Simulation summary

Task: estimate the TASK result for near-interfacial O_i defect in an a-Al₂O₃/a-InGa₃Zn₂O₈ stack (0.8 Å into the amorphous InGa3Zn2O8 from interface 1, bonded to 1 O + 1 Zn at charge +1, bonded to 1 Al + 1 Ga + 1 Zn at charge -2) (remark: one site in one model; shallow levels aren't counted; includes a wider rearrangement of the stack; the defect moves or rebonds away from this site; its depth differs with its charge).
Answer: stable charge state at the VBM of amorphous InGa₃Zn₂O₈ 1 e and charge state of lowest formation energy at the conduction band minimum of amorphous InGa₃Zn₂O₈ -2 e

Q: What does TASK give for near-interfacial O_i defect in an a-HfO₂/a-InGa₃Zn₂O₈ stack (2.5 Å into the amorphous HfO2 from interface 1, bonded to 2 Hf + 1 O at charge +2, bonded to 3 Hf + 1 Zn at charge -2) (remark: one site in one model; shallow levels aren't counted; includes a wider rearrangement of the stack; the defect moves or rebonds away from this site; its depth differs with its charge)?
A: The stable charge state at the VBM of amorphous InGa₃Zn₂O₈ is 2 e and the charge state of lowest formation energy at the conduction band minimum of amorphous InGa₃Zn₂O₈ is -2 e.